{"compound": "4H-silicon carbide", "space_group": "#186", "system": "Ni atom occupying a Si lattice site (Ni(Si)), polytype 4H, Si h-site, defect charge -2, spin 2S = 2", "method": "PBEsol (partly with r2SCAN force constants) + T-matrix", "remark": "not checked against measurements; the defect's scattering is probably a little low; a charged defect's resonance can depend on the cell's size; leaves out scattering by the defect's spin or reorientation; from a small supercell, whose images affect the defect strongly; the force constants are rough; sensitive to a small gap between the defect's levels", "lowest phonon scattering resonance frequency (sharp or broad) from phase-shift analysis [THz]": 2.0}
{"compound": "hexagonal lanthanum oxide", "system": "N–H complex (N(O)–H(i)), charge +1, spin 1/2, on the O site with 6 La at a mean 2.73 Å, about C1 symmetry, nucleus: La with 6 O at 2.28 to 2.69 Å, 1 H at 2.52 Å and 1 N at 2.91 Å, 2.91 Å from the atom with the most spin", "method": "hybrid DFT (HSE06)", "remark": "this charge is never the stable one; the isotropic part lacks core polarization", "¹³⁹La A-tensor principal component (smallest in magnitude) [MHz]": -8.25, "middle eigenvalue of the ¹³⁹La hyperfine interaction tensor (ordered by absolute value) [MHz]": -8.76, "principal ¹³⁹La hyperfine coupling of largest magnitude [MHz]": 25.1}